[DFT-r2SCAN] Ta2Pd in No. 129: atomic volume = 17.0 Å³ per atom
[DFT-HSE06] FrCsPtH2 in No. 129, (4,4) superlattice: calculated E_gap = 2.03 eV
[DFT-PBEsol] Y3CdN in No. 123: atomic volume = 21.6 Å³ per atom
[DFT-r2SCAN] ordered Mo3Mg0.5Cd0.5 in No. 200, (1,1) superlattice: ρ = 9.216 g/cm³, average nearest-neighbor distance = 2.520 Å, length of lattice vector a = 5.044 Å, average bond length from Mg to its 12 closest atoms = 2.797 Å, average bond length from Cd to its 12 closest atoms = 2.843 Å
[PBEsol+SOC] Zr2Nb2AlGa in P4mm, 1 + 1 superlattice: calculated E_gap = 0.00 eV
[DFT-r2SCAN] Mo2FeCoIr4 in No. 47, (1,1) superlattice: atomic volume = 13.5 Å³ per atom
[DFT-r2SCAN] ordered In0.5Ga1.5NAs in No. 115: E_form = -0.19 eV/atom
[DFT-PBEsol] ZnSiP2 in R3m: atomic volume = 18.9 Å³ per atom
[PET-OMat-S (machine-learned potential)] Sr2CoGe in No. 160: E_form = -0.25 eV/atom
[r²SCAN+D3(BJ)] CdI2-type HfSe2: atomic volume = 25.1 Å³ per atom
[DFT (LDA)] Cu2GeS3 in No. 44: D(E) averaged from about 0.4 eV below to about 0.4 eV above EF = 0.138 states/eV per atom
[SevenNet-0+D3(BJ) (machine-learned potential)] SrAgBiSe3 in No. 11: Hill shear modulus = 15.69 GPa, VRH-averaged elastic modulus E = 41.63 GPa, νH = 0.327, isotropic aggregate VP = 3.016 km/s, isotropic aggregate VS = 1.529 km/s, θD from elastic constants = 171.2 K
[rev-vdW-DF2] TaNbS in P21/m, 2 + 2 superlattice: D(E) averaged from about 0.4 eV below to about 0.4 eV above EF = 0.561 states/eV per atom
[PET-OMat-S (machine-learned potential)] TaMoRu2Si2 in Pmm2, 1 + 1 superlattice: bulk modulus = 232 GPa
[DFT-r2SCAN] CaFe2Ni3 in No. 191: calculated E_gap = 0.00 eV
[DFT-PBEsol] Ca2LiCdGa6 in No. 115, (1,1) superlattice: D(E) averaged from about 0.4 eV below to about 0.4 eV above EF = 0.309 states/eV per atom, Hill shear modulus = 32.35 GPa, VRH-averaged elastic modulus E = 80.99 GPa, νH = 0.252, isotropic aggregate VP = 4.328 km/s, isotropic aggregate VS = 2.493 km/s
[DFT-PBEsol] RbEuO2 in No. 166: D(E) averaged from about 0.4 eV below to about 0.4 eV above EF = 1.085 states/eV per atom, DOS spin polarization near EF = 100 %, maximum site-projected spin moment = 6.052 Bohr magnetons
[DFT-r2SCAN] Hf2CuPd in P21/m, 4 + 4 superlattice: average bond length from Pd to its 14 closest atoms = 3.011 Å, average bond length from Cu to its 14 closest atoms = 2.938 Å
[DFT-PBEsol] MoCr5AlGa in P-4m2, 2 + 2 superlattice: atomic volume = 12.3 Å³ per atom
[r²SCAN+rVV10] Sr6SnSiO2 in P4/mmm, 2 + 2 superlattice: atomic volume = 26.0 Å³ per atom
[DFT-HSE06] SrYO2Br in No. 107: E_form = -3.02 eV/atom
[MACE-MPA-0 (machine-learned potential)] ordered Ba0.5Sr0.5FeCoP2 in No. 21, (2,2) superlattice: E_form = -0.83 eV/atom
[DFT-r2SCAN] Sc3CuPt in No. 13, (2,2) superlattice: average bond length from Pt to its 8 closest atoms = 2.791 Å, average bond length from Cu to its 8 closest atoms = 2.803 Å
[DFT-r2SCAN] Hf3Zr3MnInBi in P-6, 1 + 1 superlattice: atomic volume = 21.5 Å³ per atom
[DFT-r2SCAN] YLuLa6O2 in P4/mmm, 1 + 1 superlattice: ρ = 6.756 g/cm³, average nearest-neighbor distance = 2.801 Å, length of lattice vector a = 7.326 Å, length of lattice vector c = 5.171 Å, average bond length from Lu to its 12 closest atoms = 3.653 Å, average bond length from Y to its 12 closest atoms = 3.669 Å
[MS1] Fe2ZnSi in No. 123: D(E) averaged from about 0.4 eV below to about 0.4 eV above EF = 0.783 states/eV per atom, DOS spin polarization near EF = -54.57 %, maximum site-projected spin moment = 0.555 Bohr magnetons
[PBE0] BaAgBi in No. 194 (remark: doubtful: the k-mesh, or the interpolation on it, may be too coarse): calculated E_gap = 0.49 eV
[DFT-HSE06] C15 TiCo2: calculated E_gap = 0.00 eV
[WC] Cr2Mn3Al in No. 123: D(E) averaged from about 0.4 eV below to about 0.4 eV above EF = 0.872 states/eV per atom
[TM] Fe3Ir in P63/mmc (remark: doubtful: it includes the strain energy of another functional's geometry): E_form = 0.07 eV/atom
[DFT-r2SCAN] Sn4SPoTe2 in No. 42: atomic volume = 32.3 Å³ per atom
[DFT-r2SCAN] Au2Ti in Cmcm: total magnetic moment per atom = 0.33 Bohr magnetons per atom